Computed values

amorphous InGaZnO4, O atom (bonded to 1 In, 1 Ga and 1 Zn; 3.14 Å from the defect) at an O vacancy (charge 0; the missing O was bonded to 1 In, 1 Ga and 1 Zn; nearest metals Zn at 1.6 Å, Ga at 1.9 Å, In at 1.9 Å, Ga at 2.6 Å and Ga at 3.0 Å) by LAK on r²SCAN geometries (remark: such values missed their lab check; a learned potential made the glass) → quadrupole coupling C_Q of ¹⁷O 5.16 MHz